Simulation summary

Task: estimate the DFT-PBEsol result for ZnMn3Te4 (P-3m1).
Answer: volume 21.3 Å³ per atom